Q: What does RPBE give for GeSiSn (Cm, #8) (remark: doubtful: it includes the strain energy of another functional's geometry)?
A: The energy of mixing from SnSi2 and SnGe2 in the C2/m structure is 16.77 meV/atom.